First-principles data

HSE06+D3(BJ) run on γ-SeO2 (space group Pmc2_1, orthorhombic), shear strain of +3.6% between the [001] and [100] directions finished: calculated minimum direct band gap = 5.263 eV
LAK run on Pt7Pd (space group Fm-3m, cubic) finished: near-Fermi-level density of states (DOS, window half-width ≈ 0.2 eV) = 1.825 states/eV per atom
HSE06 run on CsHfCl3 (space group P6_3/mmc, hexagonal) (remark: doubtful: it includes the strain energy of another functional's geometry) finished: ΔE_f = -1.63 eV atom⁻¹
MS2 run on SnGeS3 (space group P-31m, trigonal) finished: near-Fermi-level density of states (DOS, window half-width ≈ 0.2 eV) = 0.442 states/eV per atom
r2SCAN+D3(BJ) run on SO3 (space group P2_1/c, monoclinic) finished: longest center-to-vertex distance in the O coordination polyhedron = 1.629 angstrom
r2SCAN run on V6WFe (space group P4/mmm) finished: volume = 13.1 Å³ per atom
r2SCAN+SOC run on Ti4CoPt (space group P4/mmm) finished: net spin moment = 0.10 μ_B/atom
MACE-MPA-0 (machine-learned potential) run on UAuC2 (space group P4/nmm, tetragonal) finished: ΔE_f = 0.27 eV atom⁻¹
HSE06+BSE run on C4H8N3O4As (space group P1, triclinic), P = 1 GPa finished: lowest direct exciton binding energy = 1.456 eV, first bright exciton energy E_X = 3.229 eV, RI at 589 nm (incl. excitons) = 1.888
LDA run on SnSi5C6 (space group R3, rhombohedral), uniaxially strained by -1% along [0001] finished: effective mass of electrons = 0.38 m_e
r2SCAN+rVV10 run on VW3Se8 (space group Pmm2, orthorhombic) finished: near-Fermi-level density of states (DOS, window half-width ≈ 0.4 eV) = 0.283 states/eV per atom
PBEsol run on Ru3NiAl4 (space group Cmmm, orthorhombic) finished: volume = 12.9 Å³ per atom
r2SCAN run on Ga6AsP5 (space group R3) finished: harmonic average of the effective mass of holes over crystal directions = 0.262 m_e
r2SCAN run on TaPtGe (space group Pnma, orthorhombic) finished: volume = 16.0 Å³ per atom
r2SCAN+D3(BJ) run on C11H12FIN4O3 (space group P1, triclinic) finished: effective mass of electrons = 1.85 m_e
r2SCAN+D3(BJ) run on Ga4N2PAs (space group Pmm2, orthorhombic) finished: calculated E_gap = 0.00 eV